Simulation summary

Zn2PtGa (F-43m)
functional: WC
N(E) within ~0.2 eV of EF: 0.312 states/eV per atom
average vF: 8.481 10⁵ m/s

K2Au3 (Immm), (001)-plane biaxial strain: +2.4%
functional: r²SCAN+D3(BJ)
N(E) within ~0.2 eV of EF: 0.197 states/eV per atom

K2TeBrF6 (Fm-3m)
functional: optB88-vdW
N(E) within ~0.2 eV of EF: 0.418 states/eV per atom

AuCdSb (F-43m)
functional: LDA
N(E) within ~0.2 eV of EF: 0.262 states/eV per atom
average vF: 9.491 10⁵ m/s